{"compound": "In₂B₂As₃Sb", "space_group": "Cm", "method": "GGA-PBEsol", "DOS near EF (about ±0.4 eV) [states/eV per atom]": 0.226}
{"compound": "SnGe₃", "space_group": "I4̄2d", "method": "HISS", "DOS near EF (about ±0.4 eV) [states/eV per atom]": 0.008}
{"compound": "TaNi₄Cu", "space_group": "F4̄3m", "system": "iron substitutional on nickel (Fe(Ni)), 1 out of 16", "method": "HSE", "DOS near EF (about ±0.4 eV) [states/eV per atom]": 0.399, "spin polarization ratio near the Fermi energy [%]": -6.42, "cell spin magnetic moment [μB]": 8.996, "largest single-site spin moment (m_max) [μB]": 3.231}
{"compound": "SiC", "space_group": "Imm2", "system": "neutral vacancy on the carbon sublattice (V(C)) (site 2 of 3), cell size N_atoms = 30", "method": "r²SCAN", "DOS near EF (about ±0.4 eV) [states/eV per atom]": 0.119}
{"compound": "Pt₅CdP", "space_group": "P4/mmm", "method": "HSE", "DOS near EF (about ±0.4 eV) [states/eV per atom]": 0.303}
{"compound": "CoNi₂Al₄", "space_group": "R3̄m", "system": "gold substitutional on nickel (Au(Ni)), 1 out of 8", "method": "rMS-RPBEl", "DOS near EF (about ±0.4 eV) [states/eV per atom]": 0.283}
{"compound": "ZrNi₄Ag", "space_group": "F4̄3m", "system": "neutral vacancy on the silver sublattice (V(Ag)), cell size N_atoms = 24", "method": "HSE", "DOS near EF (about ±0.4 eV) [states/eV per atom]": 0.490}
{"compound": "Ti₆NbMoC₄", "space_group": "R3m", "system": "neutral niobium antisite on the titanium site (Nb(Ti)) (site 2 of 2), cell size N_atoms = 24", "method": "HSE", "DOS near EF (about ±0.4 eV) [states/eV per atom]": 0.491}
{"compound": "Mg₂Rh₅B₂Ge", "space_group": "P4/mbm", "system": "zinc substitutional on magnesium (Zn(Mg)), dopant: Zn, 12.5%", "method": "GGA-PBEsol", "DOS near EF (about ±0.4 eV) [states/eV per atom]": 0.227}
{"compound": "L12 Ni₃Fe", "system": "hafnium substitutional on nickel (Hf(Ni)), 1 out of 24", "method": "r²SCAN", "DOS near EF (about ±0.4 eV) [states/eV per atom]": 0.663, "spin polarization ratio near the Fermi energy [%]": -60.72, "largest single-site spin moment (m_max) [μB]": 3.131}
{"compound": "Ni₃Si", "space_group": "Pm3̄m", "system": "cadmium substitutional on nickel (Cd(Ni)), 1 out of 24", "method": "r²SCAN", "DOS near EF (about ±0.4 eV) [states/eV per atom]": 0.490}
{"compound": "Ti2ZnN", "space_group": "P63/mmc", "method": "r²SCAN", "DOS near EF (about ±0.4 eV) [states/eV per atom]": 0.492}